Computed values

Q: What does ωB97X-D3(BJ) give for gaseous 1,4-C6H4(NH2)2 (name: 1,4-diaminobenzene)?
A: The Hirshfeld group charge of each NH2 is 0.02 e, the Hirshfeld charge on each C atom that bears no H is 0.02 e and the Hirshfeld group charge of each CH is -0.02 e.